Calculated properties

Within hybrid DFT (HSE06), a Mg–vacancy defect pair (Mg(Ga)–V(Ga)) in beta-gallium oxide (C2/m) (at Ga sites with 4 O neighbors (average 1.84 Å) and 6 O neighbors (average 2.00 Å), spin moment 2 μB in the -2 charge state and 1 μB in the -3 charge state, with the -3 charge state in a metastable structure) (remark: the pair isn't bound at some charges; the host also self-traps holes; its two charges lie on unlike sites; such energies were too low in their lab check) is found to have a vertical emission energy if radiative (hole capture at charge -3) of 1.38 eV and a vertical photoionization energy (hole release from charge -2) of 3.92 eV.
The reaction In-O + H2S → In-SH + H-O of one molecule with one In-O bond in InGaZnO4 in the amorphous state (3-bond average, typical sites) was studied in r²SCAN+rVV10 (remark: this method missed its lab check on reaction energies; a learned potential made the glass; the search is unsure in glasses with a metal; many such bonds gave no path; at some sites the attacked bond doesn't fully break), where its reaction energy (from the free gas and the empty glass, negative if favourable) equals 2.07 eV.
Nb at the Al position in rhodium aluminide (Pm-3m) (Δμi ≤ 0 and vacancy E_f ≥ 0 as the only bounds on the rich limits, no limits from other compounds) was studied in optB86b-vdW on r²SCAN geometries (remark: not checked against measurements), where its solution energy (Rh-rich, Nb from bulk Nb) equals 0.08 eV and its solution energy (Al-rich, Nb from bulk Nb) equals 1.81 eV.
Within hybrid DFT (HSE06), S at the Sb position in ordered AlSb0.5As0.5 (P-4m2) (alloy with an ordered atomic arrangement) (remark: this method missed its lab check) is found to have a highest stable charge of 1 e and a lowest stable charge of 0.00 e.
A C–Si defect pair (C(Si)–Si(C)) in 4H-silicon carbide (minimum-energy configuration at every charge state) was studied in DFT (r2SCAN) (remark: not checked against measurements), where its lowest principal value of the elastic dipole (positive if it expands the crystal) (charge +1, Fermi level at the valence band top) equals 0.2 eV, its middle principal value of the elastic dipole (positive if it expands the crystal) (charge +1, Fermi level at the valence band top) equals 6.3 eV and its highest principal value of the elastic dipole (positive if it expands the crystal) (charge +1, Fermi level at the valence band top) equals 10.9 eV.
niobium trialuminide (I4/mmm) (D0₂₂, equal biaxial tensile strain within the (110) plane, zero stress along the plane normal) was studied in DFT (r2SCAN), where its volume change (at 12% biaxial strain) equals 22.7 %.
An O atom (bonded to 4 In; 2.77 Å from the defect) at an O vacancy holding one H (charge +1; as H on metal; the missing O was bonded to 3 In and 1 Zn; nearest metals In at 2.2 Å, In at 2.3 Å, Zn at 2.5 Å, In at 2.6 Å and Ga at 3.3 Å) in amorphous 4:1:1 indium-gallium-zinc oxide was studied in LAK on r²SCAN geometries (remark: such values missed their lab check; a learned potential made the glass), where its quadrupole coupling C_Q of ¹⁷O equals 2.47 MHz.
Within r²SCAN+rVV10, the band of the O-H stretch of weakly hydrogen-bonded OH bonded to Si (the 3rd highest in wavenumber of 3 such; one mode per cell) at the reacting site after the step Hf-O-H* + ZrCl4 → Hf-O-ZrCl3* + HCl (earlier: HfCl4 binds at O-H and loses Cl as HCl, then H2O replaces the grafted group's Cl with OH, releasing HCl (three times)) on low-cristobalite SiO2(101) (single-silanol coverage: 4.9 nm⁻²) (1.6 nm² surface cell) (remark: such values missed their lab check in r2SCAN+rVV10; the product may have lower forms; rough for a hydrogen-bonded group) is found to have an anharmonic wavenumber (Morse estimate) of 3424 cm-1.
Within HISS, an O vacancy with added 2 H near the interface of amorphous Al2O3 on β-Ga2O3(-201) (3.1 Å into the amorphous Al2O3 from interface 1) (remark: one site in one model; a lower structure may be missing; its depth differs with its charge; not checked against measurements) is found to have a binding energy (positive if bound) relative to 2 free H atoms (charge +2 before and after) of 4.68 eV and a binding energy (positive if bound) relative to 2 free H atoms (Fermi level at the CBM of β-Ga2O3) of 4.68 eV.
Within HISS, vanadium at the La position in hexagonal lanthanum oxide (total spin moment of 0 μB in the +2 charge state and 1 μB in the +1 charge state) (remark: such barriers missed their lab check, and real ones can be far lower) is found to have a Marcus capture barrier (electron capture at charge +2) of 0.55 eV.
Within DFT (r2SCAN), Mg on Ga's site next to interstitial H in zinc-blende GaP (F-43m) (charge 0, Cs symmetry, local vibrational mode: the highest of 6, mainly a stretch of P-H) (remark: the cell may be too small) is found to have a share of the mode's kinetic energy (on the defect's H) of 0.97, a share of the mode's kinetic energy (on a P 1.41 Å from the defect's H) of 0.03 and an angle of the motion from a ⟨111⟩ direction (for the defect's H) of 10 degrees.
Within DD-r²SCAN, an Al–Mg defect pair (Al(Si)–Mg(Si)) in β-silicon nitride (minimum-energy configuration at every charge state) (remark: not checked against measurements) is found to have a relaxation volume (charge 0) of 10.9 Å³.